Simulation summary

According to r²SCAN, L10 FePd in P4/mmm has a total magnetic moment per atom of 1.7 μB/atom. In the lab, FePd (disordered fcc, Fm-3m) shows a saturation moment per atom of 1.5 μB (298 K, atomically disordered). According to r²SCAN+rVV10, cubic TiRh₂Mn in Fm3̄m has a total magnetic moment per atom of 1.2 μB/atom. According to GGA-PBEsol, L12 FeNi₃ (biaxially strained by +2.4% in the (110) plane) has a total magnetic moment per atom of 1.2 μB/atom. Experimentally, unstrained Fe0.25Ni0.75 (Pm-3m) has a saturation moment per atom of 1.22 μB (single crystal, 300 K, atomically ordered, volume magnetization). According to GGA-PBEsol, cubic TiNi₄GeO₈ in F4̄3m (biaxially strained by +0.75% in the (111) plane) has a total magnetic moment per atom of 0.6 μB/atom. According to GGA-PBEsol, rhombohedral AlPt₂Co in R3m has a total magnetic moment per atom of 0.3 μB/atom. At the DFT-LDA level, Cr2OSBr2 in Pmm2 shows a total magnetic moment per atom of 1.0 μB/atom. According to PBE+D3(BJ), rhombohedral Mo₂PSe₂ in R3̄m (constrained to the Mo₂PTe₂ lattice) has a total magnetic moment per atom of 0.1 μB/atom. According to DFT-LDA, rutile vanadium(IV) oxide in P4₂/mnm (uniaxial strain ε = -1.2% along [001]) has a total magnetic moment per atom of 0.3 μB/atom.